Computed values

Si42C10O64 model of amorphous silicon oxycarbide containing 9 at.% carbon and no hydrogen, reaction Si-C + H2 → Si-H + H-C of one molecule with one Si-C bond, at one 2.05 Å bond picked for a low transition state, with the attacked Si bonded to 2 O and 2 C, and the leaving C to 4 Si at angles of 100°, 101° and 113° to the bond / r2SCAN+rVV10 (remark: the glass is a bond-switching model) / theoretical HOMO–LUMO gap at Γ of the initial molecule-free cell: 5.06 eV / theoretical Γ–Γ gap of the periodic cell at the reactant-complex geometry: 5.07 eV / theoretical E_g(Γ) at the transition state: 3.99 eV / theoretical band gap E_g of the simulation cell (Γ point, product): 5.02 eV
amorphous SiBCN containing 8 atomic percent hydrogen (modeled as Si28B24N54C8H10), reaction Si-C + HF → Si-F + H-C of one molecule with one Si-C bond, at one 1.77 Å bond picked for a low product, with the attacked Si bonded to 2 N and 1 C, and the leaving C to 1 B and 2 Si at angles of 110° and 117° to the bond / r2SCAN+rVV10 (remark: the glass is a bond-switching model; this glass's gap and easiest reactions may be those of defects) / theoretical HOMO–LUMO gap at Γ of the initial molecule-free cell: 2.67 eV
a-SiCN:H (39 at.% H, Si36N22C28H54), reaction Si-N + H2S → Si-SH + H-N of one molecule with one Si-N bond, at one 1.81 Å bond picked as typical, with the attacked Si bonded to 1 H, 1 N and 2 C, and the leaving N to 3 Si at angles of 109° and 123° to the bond / PBE0-D3(BJ) on r2SCAN+rVV10 geometries (remark: the glass is a bond-switching model) / theoretical HOMO–LUMO gap at Γ of the initial molecule-free cell: 5.49 eV / theoretical Γ–Γ gap of the periodic cell at the reactant-complex geometry: 5.47 eV / theoretical E_g(Γ) at the transition state: 5.53 eV / theoretical band gap E_g of the simulation cell (Γ point, product): 5.60 eV
P-doped amorphous SiO2 (PSG) with eight Si atoms for every P atom (simulation cell Si32P4O74), reaction P-O + H2O → P-OH + H-O of one molecule with one P-O bond, at one 1.56 Å bond picked for a low transition state, with the attacked P bonded to 4 O, and the leaving O to 1 P and 1 Si at an angle of 153° to the bond / PBE0-D3(BJ) on r2SCAN+rVV10 geometries (remark: the glass is a bond-switching model; the highest of 2 saddles; the H passes by way of another atom; a higher saddle may lie on the way) / theoretical E_g(Γ) at the transition state: 6.95 eV
low-density amorphous SiO2, reaction Si-O + HF → Si-F + H-O of one molecule with one Si-O bond, at one 1.63 Å bond picked for a low product, with the attacked Si bonded to 4 O, and the leaving O to 2 Si at an angle of 160° to the bond / PBE0-D3(BJ) on r2SCAN+rVV10 geometries (remark: the glass is a bond-switching model) / theoretical HOMO–LUMO gap at Γ of the initial molecule-free cell: 8.24 eV / theoretical Γ–Γ gap of the periodic cell at the reactant-complex geometry: 8.26 eV / theoretical E_g(Γ) at the transition state: 8.10 eV / theoretical band gap E_g of the simulation cell (Γ point, product): 8.20 eV
amorphous SiOCN with 11% H (modelled as Si40O40N18C10H14), reaction Si-N + H2O → Si-OH + H-N of one molecule with one Si-N bond, at one 1.73 Å bond picked as typical, with the attacked Si bonded to 2 O, 1 N and 1 C, and the leaving N to 3 Si at angles of 116° and 118° to the bond / PBE0-D3(BJ) on r2SCAN+rVV10 geometries (remark: the glass is a bond-switching model; the attacked bond doesn't fully break; a higher saddle may lie on the way) / theoretical E_g(Γ) at the transition state: 6.44 eV
amorphous phase of La2O3, reaction La-O + HF → La-F + H-O of one molecule with one La-O bond, at one 2.46 Å bond picked as typical, with the attacked La bonded to 7 O, and the leaving O to 4 La at angles of 104°, 106° and 135° to the bond / PBE0-D3(BJ) on r2SCAN+rVV10 geometries (remark: a learned potential made the glass; the molecule falls apart with no barrier) / theoretical band gap E_g of the simulation cell (Γ point, product): 5.65 eV
amorphous phase of Al2O3, reaction Al-O + CH3OH → Al-OCH3 + H-O of one molecule with one Al-O bond, at one 2.08 Å bond picked for a low transition state, with the attacked Al bonded to 5 O, and the leaving O to 3 Al at angles of 88° and 125° to the bond / PBE0-D3(BJ) on r2SCAN+rVV10 geometries (remark: a learned potential made the glass; the attacked bond doesn't fully break; a higher saddle may lie on the way) / theoretical E_g(Γ) at the transition state: 6.37 eV
BPSG oxide with atomic ratios B/Si = 3/14 and P/Si = 2/14 (simulation cell Si28B6P4O75), reaction B-O + HF → B-F + H-O of one molecule with one B-O bond, at one 1.36 Å bond picked as typical, with the attacked B bonded to 3 O, and the leaving O to 1 B and 1 Si at an angle of 124° to the bond / r2SCAN+rVV10 (remark: the glass is a bond-switching model) / theoretical HOMO–LUMO gap at Γ of the initial molecule-free cell: 5.71 eV / theoretical Γ–Γ gap of the periodic cell at the reactant-complex geometry: 5.69 eV
amorphous phase of Y2O3, reaction Y-O + H2O → Y-OH + H-O of one molecule with one Y-O bond, at one 2.27 Å bond picked for a low product and as typical, with the attacked Y bonded to 7 O, and the leaving O to 4 Y at angles of 93°, 123° and 133° to the bond / PBE0-D3(BJ) on r2SCAN+rVV10 geometries (remark: a learned potential made the glass) / theoretical HOMO–LUMO gap at Γ of the initial molecule-free cell: 6.05 eV / theoretical Γ–Γ gap of the periodic cell at the reactant-complex geometry: 6.00 eV
amorphous phase of Si4O5N2, reaction Si-N + NH3 → Si-NH2 + H-N of one molecule with one Si-N bond, at one 1.81 Å bond picked for a low transition state, with the attacked Si bonded to 2 O and 2 N, and the leaving N to 3 Si at angles of 86° and 150° to the bond / PBE0-D3(BJ) on r2SCAN+rVV10 geometries (remark: a learned potential made the glass) / theoretical HOMO–LUMO gap at Γ of the initial molecule-free cell: 6.73 eV / theoretical Γ–Γ gap of the periodic cell at the reactant-complex geometry: 6.41 eV / theoretical E_g(Γ) at the transition state: 5.93 eV / theoretical band gap E_g of the simulation cell (Γ point, product): 6.51 eV
amorphous phase of AlN, reaction Al-N + HBr → Al-Br + H-N of one molecule with one Al-N bond, at one 1.87 Å bond picked as typical, with the attacked Al bonded to 4 N, and the leaving N to 3 Al at angles of 110° and 114° to the bond / PBE0-D3(BJ) on r2SCAN+rVV10 geometries (remark: a learned potential made the glass; the molecule falls apart with no barrier; the attacked bond doesn't fully break) / theoretical band gap E_g of the simulation cell (Γ point, product): 4.13 eV
amorphous Hf2Si2O5N2, reaction Si-N + H2O → Si-OH + H-N of one molecule with one Si-N bond, at one 1.7 Å bond picked as typical, with the attacked Si bonded to 2 O and 2 N, and the leaving N to 3 Si at angles of 122° and 123° to the bond / PBE0-D3(BJ) on r2SCAN+rVV10 geometries (remark: a learned potential made the glass) / theoretical HOMO–LUMO gap at Γ of the initial molecule-free cell: 4.85 eV / theoretical Γ–Γ gap of the periodic cell at the reactant-complex geometry: 4.96 eV
amorphous Si2N2O, reaction Si-N + HF → Si-F + H-N of one molecule with one Si-N bond, at one 1.63 Å bond picked for a low transition state, with the attacked Si bonded to 3 N and 1 O, and the leaving N to 2 Si at an angle of 126° to the bond / PBE0-D3(BJ) on r2SCAN+rVV10 geometries (remark: a learned potential made the glass; the molecule splits at another bond first; the attacked bond doesn't fully break) / theoretical band gap E_g of the simulation cell (Γ point, product): 5.67 eV
fluorinated silica glass (SiOF) at 7 at.% F (simulated as Si36F8O68), reaction Si-O + H2 → Si-H + H-O of one molecule with one Si-O bond, at one 1.63 Å bond picked for a low product, with the attacked Si bonded to 4 O, and the leaving O to 2 Si at an angle of 123° to the bond / PBE0-D3(BJ) on r2SCAN+rVV10 geometries (remark: the glass is a bond-switching model) / theoretical HOMO–LUMO gap at Γ of the initial molecule-free cell: 8.41 eV / theoretical Γ–Γ gap of the periodic cell at the reactant-complex geometry: 8.46 eV / theoretical E_g(Γ) at the transition state: 8.26 eV / theoretical band gap E_g of the simulation cell (Γ point, product): 8.25 eV
amorphous Al2SiO5, reaction Si-O + NH3 → Si-NH2 + H-O of one molecule with one Si-O bond, at one 1.66 Å bond picked as typical, with the attacked Si bonded to 4 O, and the leaving O to 1 Si and 2 Al at angles of 106° and 116° to the bond / PBE0-D3(BJ) on r2SCAN+rVV10 geometries (remark: a learned potential made the glass) / theoretical HOMO–LUMO gap at Γ of the initial molecule-free cell: 6.51 eV / theoretical Γ–Γ gap of the periodic cell at the reactant-complex geometry: 6.53 eV